Computed values

crystal, system, method, remark, result
3R-stacked bilayer MoS2 (AbA BcB), "at 0.5 GPa vertical pressure, sites listed from the bottom up, capitals for anions", LDA, not checked against measurements, "vertical distance between the nearest atomic planes of adjacent layers 2.834 Å; potential step (top vacuum minus bottom vacuum) -93.6 mV; interlayer shear mode frequency in the rigid-layer approximation 28.1 cm^-1; interlayer breathing mode frequency in the rigid-layer approximation 41.8 cm^-1; VB splitting at K (top two bands) 104 meV; ΔV (electrostatic potential averaged over atomic sites, top layer − bottom layer) -90.2 mV"
α-In2Se3 vdW bilayer stacked AcBbA BcCaB with fourfold coordination in the two inner cation planes, "at 0.5 GPa vertical pressure, sites listed from the bottom up, capitals for anions", rev-vdW-DF2, "not checked against measurements; a layer's own planes slip at some shifts, so it may keep its form only by symmetry; sensitive to the choice of valence shells", vertical distance between the nearest atomic planes of adjacent layers 2.932 Å
anti-aligned HfS2 bilayer in the AbC AcB registry, "at 1 GPa vertical pressure, sites listed from the bottom up, capitals for anions", rev-vdW-DF2, not checked against measurements; sensitive to the choice of valence shells, vertical distance between the nearest atomic planes of adjacent layers 2.890 Å
"2L HfSe2 (parallel, AbC AbC)", "anion positions in capital letters, lowest atomic plane first", LDA, not checked against measurements, vertical distance between the nearest atomic planes of adjacent layers 2.855 Å; interlayer shear mode frequency in the rigid-layer approximation 17.2 cm^-1; interlayer breathing mode frequency in the rigid-layer approximation 31.9 cm^-1
3R-stacked bilayer WSe2 (AbA BcB), "at 4 GPa vertical pressure, sites listed from the bottom up, capitals for anions", rev-vdW-DF2, not checked against measurements; sensitive to the choice of valence shells, vertical distance between the nearest atomic planes of adjacent layers 2.845 Å
R-stacked bilayer H-MoTe2 in the AbA BcB configuration, "anion positions in capital letters, lowest atomic plane first", r2SCAN+rVV10, -, vertical distance between the nearest atomic planes of adjacent layers 3.572 Å; interlayer shear mode frequency in the rigid-layer approximation 14.4 cm^-1; interlayer breathing mode frequency in the rigid-layer approximation 23.3 cm^-1
a bilayer of WSSe (S-W-Se from the bottom) on MoSSe (S-Mo-Se from the bottom) in AbA BcB stacking, "sites lettered from the bottom, anions in capitals, strained to a common lattice", r2SCAN+rVV10, not checked against measurements, vertical distance between the nearest atomic planes of adjacent layers 3.182 Å; potential step (top vacuum minus bottom vacuum) 1360.4 mV; interlayer shear mode frequency in the rigid-layer approximation 17.4 cm^-1; interlayer breathing mode frequency in the rigid-layer approximation 29.3 cm^-1; 2D electron density lost by the bottom layer to the top layer 3.10 ×10¹² cm⁻²
a parallel bilayer of WS2 in AbA BcB stacking, "at -2% biaxial strain, sites lettered from the bottom, anions in capitals", optB86b-vdW, not checked against measurements; sensitive to the choice of valence shells, vertical distance between the nearest atomic planes of adjacent layers 3.097 Å